Task: estimate the HSE06 hybrid DFT result for Ga substituting for Au (7-fold site) in Au4Sn2Sb (space group P21/m) (1 in 16).
Answer: substitution energy 0.21 eV

Task: estimate the r2SCAN meta-GGA result for Mg substituting for Zr in BaZrO3 (space group I4/mcm) (1 in 8) (remark: doubtful: it includes the strain energy of another functional's geometry).
Answer: substitution energy 7.87 eV

Q: What does SevenNet-0 (machine-learned potential) give for a F_O center (5-fold site) in monoclinic Cu2 La2 O5 (space group Cm) (1 in 20)?
A: The substitution energy is -1.43 eV.

Task: estimate the HSE06 hybrid DFT result for Cu substituting for Au in PdAuAg6 (space group P-6m2) (1 in 6).
Answer: substitution energy 0.43 eV

Q: What does DFT (PBEsol) give for an Ir_Mg center (site 1 of 2) in trigonal Mg2 O4 Si1 (space group P-3m1) (1 in 12)?
A: The substitution energy is 8.33 eV.

Q: What does r2SCAN meta-GGA give for a Sr_La center in orthorhombic Ga3 La2 Sn1 Zn4 (space group C222) (1 in 6)?
A: The substitution energy is 0.75 eV.

Q: What does SevenNet-l3i5 (machine-learned potential) give for a S_O center (site 2 of 4) in orthorhombic Bi3 Ir1 O7 (space group Cmcm) (1 in 28)?
A: The substitution energy is 2.50 eV.

Task: estimate the HSE06+D3(BJ) result for an As_S center (site 6 of 7) in trigonal S7 Se1 V2 W2 (space group P3m1) (1 in 21) (remark: doubtful: it includes the strain energy of another functional's geometry).
Answer: substitution energy 2.39 eV

Task: estimate the MACE-MPA-0 (machine-learned potential) result for a C_N center in orthorhombic Al2 N1 P1 (space group Pmc2_1) (1 in 16).
Answer: substitution energy 2.75 eV

Task: estimate the HSE06 hybrid DFT result for an Ag_Ni center in tetragonal Ba1 Ge2 Ni1 Sn1 (space group I4mm) (1 in 5).
Answer: substitution energy 0.25 eV

Task: estimate the BEEF-vdW result for a Pb_Bi center in hexagonal Au2 Bi1 Sn1 (space group P-6m2) (1 in 8) (remark: doubtful: it includes the strain energy of another functional's geometry).
Answer: substitution energy -0.07 eV

Q: What does HSE06 hybrid DFT give for a Cl_C center in rhombohedral graphite (C) (1 in 50) (remark: doubtful: it includes the strain energy of another functional's geometry)?
A: The substitution energy is 8.98 eV.

Q: What does OFR2 give for a Mn_V center in tetragonal Fe1 Ti2 V1 (space group P4/mmm) (1 in 8) (remark: doubtful: it includes the strain energy of another functional's geometry)?
A: The substitution energy is -0.89 eV.

Task: estimate the DFT-LDA result for a Sb_Sn center (next to 6 S) in trigonal S3 Se1 Sn2 (space group P3m1) (1 in 8) (remark: doubtful: it includes the strain energy of another functional's geometry).
Answer: substitution energy 0.94 eV

Q: What does PET-OMat-S (machine-learned potential) give for an Al_Sn center in orthorhombic Pb1 Sn1 Te2 (space group Amm2) (1 in 6) (remark: doubtful: it includes the strain energy of another functional's geometry)?
A: The substitution energy is 0.31 eV.

Task: estimate the MACE-MPA-0 (machine-learned potential) result for Zn substituting for Ga (site 2 of 2) in In3GaO6 (space group R-3) (1 in 4).
Answer: substitution energy 1.94 eV

Q: What does r2SCAN meta-GGA give for Pb substituting for Sn in CaSnS2 (space group P4/nmm) (1 in 8)?
A: The substitution energy is -0.55 eV.

Task: estimate the HSE06 hybrid DFT result for a Li_Ga center (site 2 of 3) in rhombohedral Ga7 Te10 (space group R32) (1 in 14).
Answer: substitution energy -0.74 eV

Task: estimate the rev-vdW-DF2 result for an Y_Hf center in monoclinic Hf2 Se4 Te2 Ti1 (space group C2/m) (1 in 6) (remark: doubtful: it includes the strain energy of another functional's geometry).
Answer: substitution energy -0.41 eV

Task: estimate the HSE06 hybrid DFT result for Ni substituting for Ru in Ta2RuCo5 (space group Cmmm) (1 in 4).
Answer: substitution energy -0.05 eV

Task: estimate the SG4 result for a Cl_S center (next to 4 Cd) in monoclinic Cd5 Hg1 S6 (space group P2) (1 in 12).
Answer: substitution energy 0.42 eV

Q: What does HSE06 hybrid DFT give for a Mo_Y center in thortveitite-type Y2Si2O7 (1 in 6)?
A: The substitution energy is 6.17 eV.

Task: estimate the HSE06 hybrid DFT result for K substituting for Cs in Cs2MoF6 (space group P-3m1) (1 in 6) (remark: doubtful: the cells may differ in a second way, such as a distortion that only some of them made, so their differences needn't come from the stated change).
Answer: substitution energy 0.10 eV

Task: estimate the r2SCAN+SOC result for a Mg_Ti center in tetragonal Al4 Co1 Ni2 Ti1 (space group P4/mmm) (1 in 4).
Answer: substitution energy 1.16 eV